Simulation summary

formula	symmetry	functional	V/N [Å³ per atom]
LaYP2	P4/mmm	DFT (PBEsol)	24.4
CuK4CsO2Se	P4/mmm	DFT (PBEsol)	28.4